DFT (PBEsol) gives a neutral antimony-on-phosphorus antisite defect (site 3 of 3) in Al2B2P3Sb (#160) (32-atom cell, from the pure elements) a formation energy E_f of 0.51 eV.
HSE12s gives a film, in (001) orientation, of lutetium vanadate (about 8 Å thick (on the ordered crystal's own axes), with S for the outermost O) a CBM depth below vacuum of 5.33 eV.